Calculated properties

| formula | space group | functional | result |
|---|---|---|---|
| La2ZnGe3 | No. 25 | r2SCAN meta-GGA | plasma energy 3.21 eV; square root of the mean-square Fermi velocity 5.46 ×10⁵ m/s; resistivity–mean free path product (ρλ) 27.3 ×10⁻¹⁶ Ω m²; smallest intraband plasma frequency 2.49 eV; highest plasma frequency ωp in any direction 3.59 eV; ρλ product along the best axis 23.4 ×10⁻¹⁶ Ω m² |
| Ba2Ga3Al4Si | No. 115 | r2SCAN meta-GGA | plasma energy 4.56 eV; square root of the mean-square Fermi velocity 8.66 ×10⁵ m/s; resistivity–mean free path product (ρλ) 22.4 ×10⁻¹⁶ Ω m²; smallest intraband plasma frequency 1.67 eV; highest plasma frequency ωp in any direction 5.46 eV; ρλ product along the best axis 16.1 ×10⁻¹⁶ Ω m² |
| Sr3Ir2Sb3 | No. 63 | r2SCAN+rVV10 | plasma energy 2.94 eV; square root of the mean-square Fermi velocity 3.98 ×10⁵ m/s; resistivity–mean free path product (ρλ) 25.6 ×10⁻¹⁶ Ω m²; smallest intraband plasma frequency 1.85 eV; highest plasma frequency ωp in any direction 4.08 eV; ρλ product along the best axis 15.0 ×10⁻¹⁶ Ω m² |
| HfTiPd | No. 129 | r2SCAN meta-GGA | plasma energy 4.27 eV; square root of the mean-square Fermi velocity 4.55 ×10⁵ m/s; resistivity–mean free path product (ρλ) 12.8 ×10⁻¹⁶ Ω m²; smallest intraband plasma frequency 3.45 eV; highest plasma frequency ωp in any direction 4.62 eV; ρλ product along the best axis 11.2 ×10⁻¹⁶ Ω m² |
| Ca3Ga3Al2 | No. 63 | r2SCAN meta-GGA | plasma energy 2.78 eV; square root of the mean-square Fermi velocity 4.89 ×10⁵ m/s; resistivity–mean free path product (ρλ) 32.9 ×10⁻¹⁶ Ω m²; smallest intraband plasma frequency 1.95 eV; highest plasma frequency ωp in any direction 3.66 eV; ρλ product along the best axis 19.7 ×10⁻¹⁶ Ω m² |
| LaAu3Zn4 | No. 123 | r2SCAN meta-GGA | plasma energy 5.60 eV; square root of the mean-square Fermi velocity 7.29 ×10⁵ m/s; resistivity–mean free path product (ρλ) 12.0 ×10⁻¹⁶ Ω m²; smallest intraband plasma frequency 4.63 eV; highest plasma frequency ωp in any direction 6.03 eV; ρλ product along the best axis 10.1 ×10⁻¹⁶ Ω m² |
| CrPd3Au2 | Cmmm | r2SCAN meta-GGA | plasma energy 3.95 eV; square root of the mean-square Fermi velocity 3.26 ×10⁵ m/s; resistivity–mean free path product (ρλ) 12.8 ×10⁻¹⁶ Ω m²; smallest intraband plasma frequency 3.60 eV; highest plasma frequency ωp in any direction 4.44 eV; ρλ product along the best axis 10.6 ×10⁻¹⁶ Ω m² |
| Sc6Rh2Sn | No. 71 | r2SCAN meta-GGA | plasma energy 1.53 eV; square root of the mean-square Fermi velocity 1.71 ×10⁵ m/s; resistivity–mean free path product (ρλ) 40.3 ×10⁻¹⁶ Ω m²; smallest intraband plasma frequency 1.51 eV; highest plasma frequency ωp in any direction 1.55 eV; ρλ product along the best axis 36.2 ×10⁻¹⁶ Ω m² |
| Sc2Pd8Te | P4/mmm | r2SCAN meta-GGA | plasma energy 3.15 eV; square root of the mean-square Fermi velocity 4.98 ×10⁵ m/s; resistivity–mean free path product (ρλ) 27.7 ×10⁻¹⁶ Ω m²; smallest intraband plasma frequency 2.94 eV; highest plasma frequency ωp in any direction 3.53 eV; ρλ product along the best axis 26.7 ×10⁻¹⁶ Ω m² |
| Y6PtS5 | No. 12 | r2SCAN meta-GGA | plasma energy 1.94 eV; square root of the mean-square Fermi velocity 3.46 ×10⁵ m/s; resistivity–mean free path product (ρλ) 47.4 ×10⁻¹⁶ Ω m²; smallest intraband plasma frequency 1.78 eV; highest plasma frequency ωp in any direction 2.10 eV; ρλ product along the best axis 40.9 ×10⁻¹⁶ Ω m² |
| Ni7Ge8 | P2/m | r2SCAN meta-GGA | plasma energy 4.18 eV; square root of the mean-square Fermi velocity 5.38 ×10⁵ m/s; resistivity–mean free path product (ρλ) 16.0 ×10⁻¹⁶ Ω m²; smallest intraband plasma frequency 2.43 eV; highest plasma frequency ωp in any direction 5.59 eV; ρλ product along the best axis 9.51 ×10⁻¹⁶ Ω m² |
| Ti8Sn2Sb | C2/m | r2SCAN meta-GGA | plasma energy 1.28 eV; square root of the mean-square Fermi velocity 1.49 ×10⁵ m/s; resistivity–mean free path product (ρλ) 50.3 ×10⁻¹⁶ Ω m²; smallest intraband plasma frequency 0.99 eV; highest plasma frequency ωp in any direction 1.68 eV; ρλ product along the best axis 32.3 ×10⁻¹⁶ Ω m² |
| Sc4RhZn2Ga | R-3m | r2SCAN meta-GGA | plasma energy 3.44 eV; square root of the mean-square Fermi velocity 3.80 ×10⁵ m/s; resistivity–mean free path product (ρλ) 16.7 ×10⁻¹⁶ Ω m²; smallest intraband plasma frequency 3.20 eV; highest plasma frequency ωp in any direction 3.56 eV; ρλ product along the best axis 15.6 ×10⁻¹⁶ Ω m² |
| PtAu5Zn6 | Immm | r2SCAN meta-GGA | plasma energy 8.22 eV; square root of the mean-square Fermi velocity 12.5 ×10⁵ m/s; resistivity–mean free path product (ρλ) 9.38 ×10⁻¹⁶ Ω m²; smallest intraband plasma frequency 7.79 eV; highest plasma frequency ωp in any direction 8.50 eV; ρλ product along the best axis 8.65 ×10⁻¹⁶ Ω m² |
| HfNiRhCu | No. 47 | r2SCAN meta-GGA | plasma energy 2.77 eV; square root of the mean-square Fermi velocity 4.12 ×10⁵ m/s; resistivity–mean free path product (ρλ) 35.1 ×10⁻¹⁶ Ω m²; smallest intraband plasma frequency 2.56 eV; highest plasma frequency ωp in any direction 2.99 eV; ρλ product along the best axis 31.3 ×10⁻¹⁶ Ω m² |
| Ba3Mg2In9 | No. 71 | r2SCAN meta-GGA | plasma energy 3.36 eV; square root of the mean-square Fermi velocity 5.63 ×10⁵ m/s; resistivity–mean free path product (ρλ) 26.9 ×10⁻¹⁶ Ω m²; smallest intraband plasma frequency 2.81 eV; highest plasma frequency ωp in any direction 4.02 eV; ρλ product along the best axis 21.0 ×10⁻¹⁶ Ω m² |
| Ti6IrHg | Pm-3 | r2SCAN meta-GGA | plasma energy 2.15 eV; square root of the mean-square Fermi velocity 2.00 ×10⁵ m/s; resistivity–mean free path product (ρλ) 22.9 ×10⁻¹⁶ Ω m² |
| Ag5ZnAl2 | Pbam | r2SCAN meta-GGA | plasma energy 7.08 eV; square root of the mean-square Fermi velocity 12.1 ×10⁵ m/s; resistivity–mean free path product (ρλ) 12.3 ×10⁻¹⁶ Ω m²; smallest intraband plasma frequency 6.39 eV; highest plasma frequency ωp in any direction 7.40 eV; ρλ product along the best axis 11.4 ×10⁻¹⁶ Ω m² |
| Zr6NiBi2 | No. 189 | r2SCAN meta-GGA | plasma energy 3.04 eV; square root of the mean-square Fermi velocity 3.27 ×10⁵ m/s; resistivity–mean free path product (ρλ) 18.2 ×10⁻¹⁶ Ω m²; smallest intraband plasma frequency 1.66 eV; highest plasma frequency ωp in any direction 4.71 eV; ρλ product along the best axis 7.71 ×10⁻¹⁶ Ω m² |
| Hf4NiN2 | No. 63 | r2SCAN meta-GGA | plasma energy 3.32 eV; square root of the mean-square Fermi velocity 3.55 ×10⁵ m/s; resistivity–mean free path product (ρλ) 16.6 ×10⁻¹⁶ Ω m²; smallest intraband plasma frequency 2.28 eV; highest plasma frequency ωp in any direction 4.24 eV; ρλ product along the best axis 10.5 ×10⁻¹⁶ Ω m² |
| Ba2Sr3In5Sn | No. 187 | r2SCAN meta-GGA | plasma energy 1.94 eV; square root of the mean-square Fermi velocity 3.84 ×10⁵ m/s; resistivity–mean free path product (ρλ) 53.6 ×10⁻¹⁶ Ω m²; smallest intraband plasma frequency 1.20 eV; highest plasma frequency ωp in any direction 2.22 eV; ρλ product along the best axis 42.5 ×10⁻¹⁶ Ω m² |
| Ru2SnGe | No. 123 | r2SCAN meta-GGA | plasma energy 4.82 eV; square root of the mean-square Fermi velocity 8.17 ×10⁵ m/s; resistivity–mean free path product (ρλ) 18.7 ×10⁻¹⁶ Ω m²; smallest intraband plasma frequency 4.53 eV; highest plasma frequency ωp in any direction 4.96 eV; ρλ product along the best axis 17.8 ×10⁻¹⁶ Ω m² |
| Mo2IrPt | Pmm2 | r2SCAN meta-GGA | plasma energy 5.76 eV; square root of the mean-square Fermi velocity 6.14 ×10⁵ m/s; resistivity–mean free path product (ρλ) 9.28 ×10⁻¹⁶ Ω m²; smallest intraband plasma frequency 4.62 eV; highest plasma frequency ωp in any direction 6.66 eV; ρλ product along the best axis 7.02 ×10⁻¹⁶ Ω m² |
| Y5Pt2As | No. 140 | r2SCAN meta-GGA | plasma energy 2.03 eV; square root of the mean-square Fermi velocity 2.37 ×10⁵ m/s; resistivity–mean free path product (ρλ) 30.8 ×10⁻¹⁶ Ω m²; smallest intraband plasma frequency 1.98 eV; highest plasma frequency ωp in any direction 2.06 eV; ρλ product along the best axis 29.8 ×10⁻¹⁶ Ω m² |